First-principles data

With DFT-r2SCAN, we obtain for the Y-Co-Zn compound YCo₂Zn₃ (space group Imma) a mean Bader charge (Y) of 1.67 e, a mean Bader charge (Co) of -0.47 e and a mean Bader charge (Zn) of -0.24 e.

Calculations on the scandium magnesium nitride Sc₂MgN (space group Cmcm) with DFT-r2SCAN yield a mean Bader charge (Sc) of 1.38 e, a mean Bader charge (Mg) of -0.60 e and a mean Bader charge (N) of -2.05 e.

Calculations on the Ni-Pd-Cu compound NiPd₄Cu (space group P4/mmm) with DFT-r2SCAN yield a mean Bader charge (Ni) of 0.35 e, a mean Bader charge (Pd) of -0.15 e and a mean Bader charge (Cu) of 0.26 e.

Calculations on Tl2B2Se7 (space group C2/c) with r²SCAN+rVV10 yield a mean Bader charge (Tl) of 0.60 e, a mean Bader charge (B) of 0.86 e and a mean Bader charge (Se) of -0.42 e.